Compound & Space group & lab value & Functional & Result \\
\hline
Cu$_{2}$Co$_{2}$Cl$_{6}$IBr & P1 & - & PBEsol & density 3.510 g/cm³; mean distance to the nearest neighbour 2.227 Å; lattice constant a 6.290 Å; lattice constant b 6.444 Å; mean distance from I to its 2 nearest neighbours 2.514 Å; mean distance from Br to its 2 nearest neighbours 2.349 Å \\
Zn$_{4}$Al$_{3}$InN$_{4}$O$_{4}$ & P1 & - & r2SCAN & density 5.128 g/cm³; mean distance to the nearest neighbour 1.902 Å; lattice constant a 5.210 Å; lattice constant b 5.590 Å; lattice constant c 6.419 Å; mean distance from Al to its 4 nearest neighbours 1.866 Å \\
KIn$_{2}$F$_{7}$ & Cmmm & KIn2F7 (P21/m): density 4.58 g/cm³ (single crystal, measured density) & HSE06 & density 4.371 g/cm³; mean distance to the nearest neighbour 2.196 Å; lattice constant a 6.704 Å; lattice constant b 10.94 Å; lattice constant c 4.163 Å; mean distance from In to its 7 nearest neighbours 2.136 Å \\
YCoNi3Sn6 & Cm & - & r2SCAN & density 8.133 g/cm³; mean distance to the nearest neighbour 2.568 Å; lattice constant a 9.359 Å; lattice constant b 9.479 Å; lattice constant c 6.674 Å; β of the conventional cell 134.4 ° \\
HfZr3Ir4Sn4 & Pm & - & r2SCAN & density 11.99 g/cm³; mean distance to the nearest neighbour 2.729 Å; lattice constant a 6.973 Å; lattice constant b 4.279 Å; lattice constant c 7.871 Å; β of the conventional cell 90.15 ° \\
Al$_{2}$In$_{2}$PAsSb$_{2}$ & Amm2 & - & r2SCAN & density 4.694 g/cm³; mean distance to the nearest neighbour 2.550 Å; lattice constant a 4.320 Å; lattice constant b 8.517 Å; lattice constant c 12.17 Å; mean distance from Al to its 4 nearest neighbours 2.564 Å \\
MgYAgAu & I4/mmm & - & r2SCAN & density 8.406 g/cm³; mean distance to the nearest neighbour 2.939 Å; lattice constant a 4.875 Å; lattice constant c 13.90 Å; mean distance from Au to its 14 nearest neighbours 3.187 Å; mean distance from Ag to its 14 nearest neighbours 3.200 Å \\
BiSb$_{3}$S$_{2}$Se$_{2}$Te$_{2}$ & Pm & - & HSE06+D3 & density 6.037 g/cm³; mean distance to the nearest neighbour 2.767 Å; lattice constant a 7.054 Å; lattice constant b 4.069 Å; lattice constant c 10.44 Å; β of the conventional cell 105.2 ° \\
Ti$_{6}$CrMnIr$_{4}$ & Amm2 & - & r2SCAN & density 11.25 g/cm³; mean distance to the nearest neighbour 2.623 Å; lattice constant a 6.156 Å; lattice constant b 4.306 Å; lattice constant c 12.95 Å; mean distance from Mn to its 8 nearest neighbours 2.641 Å \\
Ti2Au2Al3Ga & Fmmm & - & r2SCAN & density 8.450 g/cm³; mean distance to the nearest neighbour 2.775 Å; lattice constant a 7.681 Å; lattice constant b 8.013 Å; lattice constant c 8.178 Å; mean distance from Al to its 12 nearest neighbours 2.814 Å \\
Hf$_{5}$ZrB$_{3}$N$_{2}$ & P1 & - & r2SCAN & density 11.11 g/cm³; mean distance to the nearest neighbour 2.289 Å; lattice constant a 5.726 Å; lattice constant b 5.763 Å; lattice constant c 5.787 Å; mean distance from Zr to its 5 nearest neighbours 2.362 Å \\
MnRuIn$_{2}$Sn$_{2}$ & P42$_{1}$2 & - & PBEsol & density 8.886 g/cm³; mean distance to the nearest neighbour 2.730 Å; lattice constant a 6.553 Å; lattice constant c 5.423 Å; mean distance from Ru to its 10 nearest neighbours 2.771 Å; mean distance from Mn to its 10 nearest neighbours 2.771 Å \\
Mg$_{3}$SnSe$_{4}$ & I$\bar{4}$2m & - & PBEsol & density 3.675 g/cm³; mean distance to the nearest neighbour 2.614 Å; lattice constant a 6.147 Å; lattice constant c 12.14 Å; mean distance from Mg to its 4 nearest neighbours 2.584 Å \\
ZrTiCo$_{2}$Ni$_{2}$Zn$_{2}$ & P$\bar{4}$m2 & - & r2SCAN & density 8.159 g/cm³; mean distance to the nearest neighbour 2.537 Å; mean distance from Ti to its 12 nearest neighbours 2.614 Å; mean distance from Zr to its 12 nearest neighbours 2.693 Å \\
WMo$_{2}$STe$_{5}$ & Cm & - & r²SCAN+rVV10 & density 7.759 g/cm³; mean distance to the nearest neighbour 2.617 Å; lattice constant a 18.07 Å; lattice constant b 3.480 Å; lattice constant c 7.384 Å; β of the conventional cell 105.4 ° \\
AlIn2N2Sb & Cm & - & r2SCAN & density 6.018 g/cm³; mean distance to the nearest neighbour 2.118 Å; mean distance from Sb to its 4 nearest neighbours 2.698 Å \\
ordered Hf$_2$Te$_{0.25}$Se$_{0.25}$S$_{0.5}$ & Imm2, No. 44 & - & r2SCAN & density 11.32 g/cm³; mean distance to the nearest neighbour 2.730 Å; lattice constant a 3.436 Å; lattice constant b 24.34 Å; lattice constant c 5.959 Å; mean distance from Se to its 6 nearest neighbours 2.803 Å \\
Ce$_{3}$YRh$_{4}$P$_{4}$ & C2 & - & r2SCAN & density 7.615 g/cm³; mean distance to the nearest neighbour 2.573 Å; lattice constant a 5.624 Å; lattice constant b 14.41 Å; lattice constant c 5.623 Å; β of the conventional cell 90.28 ° \\
La$_{6}$Ru$_{6}$ZnCd$_{2}$ & Immm & - & r2SCAN & density 8.468 g/cm³; mean distance to the nearest neighbour 2.773 Å; lattice constant a 5.821 Å; lattice constant b 8.468 Å; lattice constant c 13.77 Å; mean distance from Zn to its 4 nearest neighbours 2.705 Å \\
Al4In2PSb5 & Aem2 & - & r2SCAN & density 4.573 g/cm³; mean distance to the nearest neighbour 2.601 Å; lattice constant a 13.11 Å; lattice constant b 8.775 Å; lattice constant c 12.34 Å; mean distance from In to its 4 nearest neighbours 2.761 Å \\
Rh$_{2}$CoNi$_{5}$Ag$_{4}$ & P1 & - & PBEsol & density 10.45 g/cm³; mean distance to the nearest neighbour 2.493 Å; lattice constant a 5.145 Å; lattice constant b 5.333 Å; lattice constant c 6.716 Å; mean distance from Co to its 12 nearest neighbours 2.610 Å \\
PdNiSi$_{2}$ & P2$_{1}$/m & - & r2SCAN & density 6.864 g/cm³; mean distance to the nearest neighbour 2.329 Å; lattice constant a 5.367 Å; lattice constant b 3.403 Å; lattice constant c 5.863 Å; β of the conventional cell 90.43 ° \\
Sr$_{4}$Cu$_{3}$NiGe$_{2}$Si$_{2}$ & Fmm2 & - & r2SCAN & density 5.073 g/cm³; mean distance to the nearest neighbour 2.656 Å; lattice constant a 8.602 Å; lattice constant b 8.616 Å; lattice constant c 14.15 Å; mean distance from Ni to its 4 nearest neighbours 2.425 Å \\
MnCoFe$_{6}$Pt$_{2}$Ni$_{6}$ & Cm & - & PBEsol & density 10.74 g/cm³; mean distance to the nearest neighbour 2.483 Å; lattice constant a 10.13 Å; lattice constant b 5.055 Å; lattice constant c 8.786 Å; β of the conventional cell 125.0 ° \\